Simulation summary

formula; space group; system; theory; result
Rb₂BrI; P4/mmm, tetragonal; (1 1 0)-oriented surface, 10.6 Å slab; PBEsol; "mean nearest-neighbor separation 3.466 angstrom; slab thickness between the outermost nuclei 7.356 angstrom; shortest interatomic distance d_min 3.361 angstrom"
HfZrS₄; C2/m, monoclinic; freestanding sheet, N = 2 layers; PBE+D3(BJ); "mean nearest-neighbor separation 2.541 angstrom; separation of the outermost nuclei along the surface normal 8.689 angstrom; mean interlayer spacing ⟨d⟩ 5.768 angstrom"
NiCu₅; -; (010)-oriented film, approx. thickness 11 Å, Au instead of the outermost Cu; PBEsol; "mean nearest-neighbor separation 2.497 angstrom; separation of the outermost nuclei along the surface normal 9.441 angstrom; separation between a replacement atom and the closest atom in the rest of the thin film 2.691 angstrom"
hcp silver; -; (0001)-oriented surface, 4.8 Å slab; PBE; "mean nearest-neighbor separation 2.939 angstrom; slab thickness between the outermost nuclei 2.414 angstrom; shortest interatomic distance d_min 2.939 angstrom"
delta-hafnium nitride; -; (0 0 1)-oriented surface, 11.3 Å slab; PBE; "mean nearest-neighbor separation 2.233 angstrom; slab thickness between the outermost nuclei 9.268 angstrom; shortest interatomic distance d_min 2.175 angstrom"
thallium antimony telluride (TlSbTe₂); R3̄m, rhombohedral; (112̄0)-oriented surface, 6.7 Å slab; PBE; "mean nearest-neighbor separation 3.133 angstrom; slab thickness between the outermost nuclei 4.728 angstrom; shortest interatomic distance d_min 2.982 angstrom"
Ti₂Nb₃CN₄; Immm, orthorhombic; (0 1 0)-oriented surface, 4.3 Å slab; PBEsol; "mean nearest-neighbor separation 2.113 angstrom; slab thickness between the outermost nuclei 2.399 angstrom; shortest interatomic distance d_min 2.078 angstrom"
HfSiO4; P-421m; (100) surface, 6.7 Å film; r2SCAN; "mean nearest-neighbor separation 1.694 angstrom; slab thickness between the outermost nuclei 6.736 angstrom; shortest interatomic distance d_min 1.590 angstrom"
MnBiSbTe₄; R3m, rhombohedral; freestanding sheet, N = 2 layers; PBE+D3(BJ); "mean nearest-neighbor separation 2.947 angstrom; separation of the outermost nuclei along the surface normal 24.09 angstrom; mean interlayer spacing ⟨d⟩ 13.38 angstrom"
L10 iron palladium; P4/mmm, tetragonal; (1 1 0)-oriented surface, 9.4 Å slab; PBEsol; "mean nearest-neighbor separation 2.576 angstrom; slab thickness between the outermost nuclei 7.578 angstrom; shortest interatomic distance d_min 2.533 angstrom"
TlSbPBr; R3m, rhombohedral; (112̄0)-oriented surface, 6.0 Å slab; PBEsol; "mean nearest-neighbor separation 2.715 angstrom; slab thickness between the outermost nuclei 5.559 angstrom; shortest interatomic distance d_min 2.472 angstrom"
In₂PSb; -; (112̄0)-oriented film, ~9 Å thick ({110} of the parent cubic lattice), outermost Sb replaced by Bi; PBE; "mean nearest-neighbor separation 2.644 angstrom; separation of the outermost nuclei along the surface normal 7.972 angstrom; separation between a replacement atom and the closest atom in the rest of the thin film 2.902 angstrom"
InGaSb₂; P3m1, trigonal; (112̄0)-oriented surface, 4.5 Å slab; PBE; "mean nearest-neighbor separation 2.688 angstrom; slab thickness between the outermost nuclei 3.055 angstrom; shortest interatomic distance d_min 2.643 angstrom"
CuTiGe; Cmcm, orthorhombic; (1 0 0)-oriented surface, 3.8 Å slab; PBE; "mean nearest-neighbor separation 2.556 angstrom; slab thickness between the outermost nuclei 2.240 angstrom; shortest interatomic distance d_min 2.555 angstrom"
ScAl3N4; P3m1; (11-20) surface, 8.0 Å film; r2SCAN; "mean nearest-neighbor separation 1.869 angstrom; slab thickness between the outermost nuclei 6.945 angstrom; shortest interatomic distance d_min 1.784 angstrom"
TiVO₄; P4̄2₁m, tetragonal; (1 0 0)-oriented surface, 9.1 Å slab; PBEsol; "mean nearest-neighbor separation 1.821 angstrom; slab thickness between the outermost nuclei 8.775 angstrom; shortest interatomic distance d_min 1.737 angstrom"